Calculated properties

| crystal | space group | case | functional | strain energy per atom [meV atom⁻¹] | mean biaxial stress (tension positive) [GPa] |
|---|---|---|---|---|---|
| 4H-CSi | P6_3mc | -1.2% (0001) biaxial strain | DFT-r2SCAN | 6.040 | -7.845 |